Computed values

Compound, Symmetry, System, Method, Remark, Emission width at 300 K (electron capture at charge 0) [eV]
InAlP2, P-4m2, Fe on Al's site, DD-RSH-CAM, this method missed its lab check on levels, 0.25